DFT results

V$_{5}$Mo (space group C2/m) by v2-sregTM => calculated bandgap energy 0.00 eV
Mg3RhCu2 (space group P4/mmm), (110) surface, 8.9 Å film by HISS => calculated bandgap energy 0.00 eV
NdO$_{2}$ (space group C2/m) by hybrid DFT (HSE06) (remark: doubtful) => calculated bandgap energy 4.70 eV
TaWMo$_{2}$ (space group P4/mmm), (110) surface, 4.5 Å film by DFT (r2SCAN) => calculated bandgap energy 0.00 eV
Al$_{2}$Se$_{3}$ (space group P3m1) by sX-LDA => calculated bandgap energy 1.81 eV [observed: Al2Se3 (defect wurtzite, P63mc): band gap 3.1 eV (300 K)]
Ta$_{2}$AlO$_{6}$ (space group P4$_{2}$/mnm), (100) surface, 4.6 Å film by hybrid DFT (HSE06) => calculated bandgap energy 0.00 eV
Ca$_{2}$HfO$_{4}$ (space group Pbam) by DFT (r2SCAN) => calculated bandgap energy 4.37 eV
MgAl$_{2}$O$_{4}$ spinel (space group Fd$\bar{3}$m) by DD-RSH-CAM => calculated bandgap energy 9.28 eV